Compound	System	Theory	Remark	Initial-state Ga 1s binding-energy shift (relative to its element's mean in the defect-free film) [eV]	Initial-state Ga 1s binding-energy shift (relative to the same atom without the defect) [eV]
non-crystalline Ga₂O₃	Ga atom (bonded to 4 O; 3.59 Å from the defect) at an O vacancy holding two H (charge +2; as one H on metal and a hydroxyl; the missing O was bonded to 3 Ga; nearest metals Ga at 1.7 Å, Ga at 2.1 Å, Ga at 2.9 Å, Ga at 3.3 Å and Ga at 3.4 Å)	DFT (r2SCAN)	not checked against measurements; a learned potential made the glass; without the cell's charged background, about 0.2 eV higher per unit of positive charge; with the core hole its sign may differ	0.48	0.10
amorphous In-Ga-Zn oxide (In:Ga:Zn = 1:2:1)	Ga atom (with a share of the trapped electrons; neighbours O at 1.84, 1.89 and 1.91 Å; nearest metal In at 2.85 Å; 1.7 Å from the defect) at an O vacancy (charge 0; the missing O was bonded to 1 In, 1 Ga and 1 Zn; nearest metals Ga at 1.7 Å, In at 1.8 Å, Zn at 1.9 Å, Ga at 3.7 Å and In at 4.0 Å)	DFT (r2SCAN)	not checked against measurements; a learned potential made the glass; with the core hole its sign may differ	0.50	0.62
a-In-Ga-O (cation ratio In:Ga = 1:5)	Ga atom (bonded to 4 O; 3.95 Å from the defect) at an O vacancy (charge +2; the missing O was bonded to 1 In and 2 Ga; nearest metals Ga at 1.7 Å, Ga at 2.3 Å, In at 2.5 Å, Ga at 3.0 Å and Ga at 3.2 Å)	DFT (r2SCAN)	not checked against measurements; a learned potential made the glass; without the cell's charged background, about 0.2 eV higher per unit of positive charge; with the core hole its sign may differ	-0.09	-0.25
a-Ga-Zn-O (cation ratio Ga:Zn = 5:1)	Ga atom (bonded to 4 O; 3.86 Å from the defect) at interstitial H (charge -1; as H on metal; nearest metals Ga at 1.6 Å, Zn at 2.0 Å, Ga at 3.1 Å, Zn at 3.1 Å and Zn at 3.2 Å)	DFT (r2SCAN)	not checked against measurements; a learned potential made the glass; usually not the lowest form at this charge; includes a lasting rearrangement of the glass; without the cell's charged background, about 0.2 eV higher per unit of positive charge; with the core hole its sign may differ	-0.38	-0.14